DFT results

Nb3SBr7 (P3m1, no. 156), two-dimensional (2D) nanosheet, 1-layer | DFT (LDA) | computed bandgap: 0.79 eV
SrAlO3 (Pm-3m) | DFT-HSE06 | computed bandgap: 0.00 eV
FrYS2 (R-3m, no. 166) | DFT-HSE06 | computed bandgap: 3.04 eV
Ba3CaMg4P4H4 (I4mm) | DFT-HSE06 | computed bandgap: 2.15 eV